Compound; Symmetry; Theory; Cell volume per atom [A^3/atom]
Ba₂O; #129; PET-MAD-S 1.6 (machine-learned potential); 41.6